Calculated properties

[PBE] zirconium titanium hydride (ZrTiH2) [Pmmm, #47]: density of states within about 0.2 eV of the Fermi energy = 0.593 states/eV per atom, avg. Fermi velocity vF = 2.811 10⁵ m/s
[PBE+D3] magnesium zinc selenide (MgZnSe2) [P3m1, #156], P3m1 configuration, 38% heteroatomic pairs: calculated Eg = 2.1 eV
[PBE+U] yttrium silver vanadium oxide (Y2Ag2V3O10) [I4/mmm, #139]: a = 3.859 Å, length of lattice vector c = 29.08 Å
[r2SCAN] CSi11 [C222, #21]: theoretical density = 3.122 g/cm^3, average distance from each atom to its closest neighbor = 2.371 Å, a = 2.647 Å, length of lattice vector b = 6.520 Å, length of lattice vector c = 19.79 Å, mean bond length between the C site and its 6 nearest neighbours = 2.314 Å
[PBEsol] Sn2GeTe3 [P-3m1], +1% biaxial strain in the (11-20) plane: average in-plane stress (tensile positive) = 0.927 GPa
[HSE06@PBE] orthorhombic ZnSiN2, under uniaxial strain of +1.5% in the [100] direction: calculated Eg = 4.9 eV
[PBEsol] MoSi2C3 [P3m1, #156], (0001) in-plane biaxial strain of +0.5%: a = 3.103 Å, length of lattice vector c = 16.13 Å, theoretical density = 4.648 g/cm^3, average distance from each atom to its closest neighbor = 1.916 Å, minimum first-shell distance around Si = 1.873 Å, longest center-to-vertex distance in the Si coordination polyhedron = 1.954 Å
[r2SCAN] sodium lithium tantalum oxide (NaLiTa2O4) [P-3m1, #164], (0001) in-plane biaxial strain of +1.6%: calculated minimum direct band gap = 1.710 eV
[PBEsol] KLi6Sc [R-3m]: density of states within about 0.2 eV of the Fermi energy = 0.949 states/eV per atom
[PBEsol] Nb3Al5 [Pmmm], +1.5% biaxial strain in the (001) plane (remark: doubtful): total energy per atom referenced to zero strain = 4.475 meV/atom
[PBE] platinum palladium nickel silicide (PtPdNi2Si4) [Pm, #6], (100) in-plane biaxial strain of -2% (remark: doubtful): total energy per atom referenced to zero strain = 9.339 meV/atom
[PBEsol] Fe4Co5Pt [Cmmm]: longest center-to-vertex distance in the Fe coordination polyhedron = 2.837 Å
[PBEsol] Mn2PtGa intermetallic [Pmmm, #47], under uniaxial strain of +1% in the [010] direction: net spin moment = 0.0 μB per atom
[PBEsol] NbV [Cmmm], -2.4% biaxial strain in the (010) plane (remark: doubtful: the smearing may have much effect on the result): total energy per atom referenced to zero strain = 11.72 meV/atom
[LDA] TiSnS3Se [P3m1, #156], (0001) in-plane biaxial strain of +1.6%: total energy per atom referenced to zero strain = 5.033 meV/atom, average in-plane stress (tensile positive) = 2.449 GPa
[PBEsol] tetragonal BaTiO3 [P4mm], -1% biaxial strain in the (110) plane: strain perpendicular to the (110) plane = 0.549 %
[SevenNet-l3i5 (machine-learned potential)] scandium aluminum nitride (ScAlN2) [P4/mmm, #123], (100) in-plane biaxial strain of +2.4%: total energy per atom referenced to zero strain = 16.54 meV/atom, average in-plane stress (tensile positive) = 10.48 GPa
[HSE06@PBE] CsCaBr2I [Pmma, #51]: calculated Eg = 4.7 eV
[SevenNet-0 (machine-learned potential)] hcp Fe, (10-10) in-plane biaxial strain of +0.75% (remark: without LO-TO splitting): ω_max(Γ) = 190 cm⁻¹
[PBE] mercury bismuth chloride (Hg2BiCl) [R3m, #160]: average volume per atom = 38 Å³/atom
[PBEsol] BaPbZr2O6 [Amm2] (remark: doubtful): hole effective mass (harmonic mean over directions) = 1.592 m_e
[LDA] zinc tungsten oxide (Zn6WO8) [Fm-3m, #225] (remark: doubtful): polycrystalline P-wave velocity = 5.153 km/s, transverse sound velocity vt of the polycrystalline aggregate = 2.499 km/s, elastic Debye temperature θD = 382.6 K
[PBE] pirquitasite (Ag2ZnSnS4) [I-4, #82]: calculated Eg = 0.6 eV
[LDA] CdHgAsBr [P3m1, #156], using the CdHgAsCl cell parameters: density of states within about 0.2 eV of the Fermi energy = 0.123 states/eV per atom